AMSET (on r²SCAN's bands) gives rhombohedral cadmium metastannate (wavelength: 355, thickness: 2000, diameter: 80, bias: 5, gap: HSE06, bands: semilocal, shift: -0.7) (remark: with an input set by hand) a mobility of electrons in the photodiode of 241.2 cm²/(V s) and a mobility of holes in the photodiode of 5.2 cm²/(V s).

r²SCAN, of the electrons alone, at long wavelengths predicts that CaGeN₂ (#33) has a birefringence of 0.057 and a refractive index of 2.249.

DFT-r2SCAN predicts that chalcopyrite BeSiN2 (I-42d) has a reflectance at 58.4 nm by TDDFT of 44.3 %, a reflectance at 30.4 nm by TDDFT of 1.2 %, a depth of absorption at 58.4 nm by TDDFT of 5.6 nm and a depth of absorption at 30.4 nm by TDDFT of 27.8 nm.

DFT-r2SCAN predicts that Li₂AuTaTe₄ (#28) has a lattice thermal conductivity along a at 300 K by the Boltzmann equation in r2SCAN of 1.13 W/(m K), a lattice thermal conductivity along b at 300 K by the Boltzmann equation in r2SCAN of 0.87 W/(m K), a lattice thermal conductivity along c at 300 K by the Boltzmann equation in r2SCAN of 0.81 W/(m K), a free path beyond which half of the heat is carried at 300 K by the Boltzmann equation in r2SCAN of 72.8 nm, a mean lattice thermal conductivity with one isotope of each element at 300 K by the Boltzmann equation in r2SCAN of 0.94 W/(m K) and a share of the heat-carrying phonons' scattering that is by four-phonon collisions in r2SCAN at 300 K of 32 %.

DFT-HSE06 gives BaCuAsSe₃ (#147) a computed band gap of 2.19 eV.

DFT-r2SCAN gives a (010)-oriented surface of Cu₄Te₅Se (#59) a work function of 4.68 eV.

r²SCAN+rVV10 gives TiMo₂Sb₃Te₄ (#42) a magnetic moment of 0.00 μB per atom.

r²SCAN+rVV10 gives Ag2GeTe2Se (Cmc21) a computed band gap of 0.18 eV.